Within HSE06, CaNRhSi [#129] (remark: without LO-TO splitting) is found to have an ω_max(Γ) of 1007 cm^-1.
Within rVV10, Hf3STe3Se2 [P1] (remark: without LO-TO splitting) is found to have an ω_max(Γ) of 267 cm^-1.
Within PET-OMAD-S (machine-learned potential), Mo2GeSi3 [P4/nmm] (remark: without LO-TO splitting) is found to have an ω_max(Γ) of 408 cm^-1.
AgGaMg₂O₄ [#121] (under +1.12% shear between [001] and [100]) was studied in PET-OMAD-S (machine-learned potential) (remark: without LO-TO splitting), where its ω_max(Γ) equals 625 cm^-1.